First-principles data

single cobalt adatom on Cu(111) whose surface layer is a quarter Cr; transition-state theory on RPBE with PBEsol's prefactor (remark: not checked against measurements; functionals disagree on its spin; the added element's arrangement is assumed); k$_{hop}$ per path along the easiest direction (T = 25 °C): 2.1e+09 s⁻¹; k$_{hop}$ per path along the easiest direction (T = 100 °C): 7.7e+09 s⁻¹; k$_{hop}$ per path along the easiest direction (T = 250 °C): 3.3e+10 s⁻¹
single Ir atom adsorbed on Al(111) at a biaxial strain of −1.5%; transition-state theory on RPBE (remark: not checked against measurements; the prefactor is assumed, and may be tenfold off); k$_{hop}$ per path along the easiest direction (T = 25 °C): 2.8e+09 s⁻¹; k$_{hop}$ per path along the easiest direction (T = 100 °C): 1.6e+10 s⁻¹; k$_{hop}$ per path along the easiest direction (T = 250 °C): 1.3e+11 s⁻¹; k$_{hop}$ per path along the easiest direction (T = 400 °C): 4.6e+11 s⁻¹